DFT results

r²SCAN run on La₂Ir₅Ga₂ (#166) finished: real part of the dielectric constant at a wavelength of 633 nm = -5.1, ε″(633 nm) = 23
r²SCAN run on Pt₉Ga₃B₄ (#190) finished: elastic shear modulus = 59.9 GPa, elastic modulus = 164 GPa, ν = 0.37, ρ = 15.5 g/cm3, bulk modulus = 207 GPa, universal anisotropy index A^U = 0.15